First-principles data

DFT-r2SCAN gives the (110) facet of CaAuInGa (Cmc21) (thickness t = 4.2 Å) a mean distance to the nearest neighbour of 2.734 Å, a distance between the film's outermost nuclei of 3.202 Å and a shortest distance between two atoms of 2.624 Å. DFT-r2SCAN predicts that the (010) facet of Zr3Ti2N5 (Immm) (thickness t = 6.7 Å) has a mean distance to the nearest neighbour of 2.151 Å, a distance between the film's outermost nuclei of 4.725 Å and a shortest distance between two atoms of 2.012 Å. DFT-r2SCAN predicts that the (110) facet of ScZrRuIn (P4mm) (thickness t = 4.5 Å) has a mean distance to the nearest neighbour of 2.744 Å, a distance between the film's outermost nuclei of 2.369 Å and a shortest distance between two atoms of 2.572 Å. DFT-PBEsol gives a (001)-oriented film of PtPd3Ag2 (~8 Å thick, indexed on the ordered crystal's axes, outermost Ag replaced by Cd) a mean distance to the nearest neighbour of 2.708 Å, a height between the outermost atoms of 7.027 Å and a distance from a replaced site to the nearest atom of the rest of the film of 2.736 Å. DFT-HSE06 predicts that the (010) facet of Ag2SnSSe2 (Cmc21) (thickness t = 3.6 Å) has a mean distance to the nearest neighbour of 2.436 Å, a distance between the film's outermost nuclei of 2.153 Å and a shortest distance between two atoms of 2.327 Å. DFT-HSE06 gives the (100) surface of KLiS (P4/nmm) (12.8 Å film) a mean distance to the nearest neighbour of 2.652 Å, a distance between the film's outermost nuclei of 10.94 Å and a shortest distance between two atoms of 2.349 Å. DFT-r2SCAN predicts that the (001) facet of YCu4 (I4/mmm) (thickness t = 8.9 Å) has a mean distance to the nearest neighbour of 2.449 Å, a distance between the film's outermost nuclei of 6.986 Å and a shortest distance between two atoms of 2.326 Å. DFT-HSE06 predicts that the (11-20) facet of Sr2CN2F2 (P-3m1) (thickness t = 8.0 Å) has a mean distance to the nearest neighbour of 1.900 Å, a distance between the film's outermost nuclei of 6.054 Å and a shortest distance between two atoms of 1.225 Å.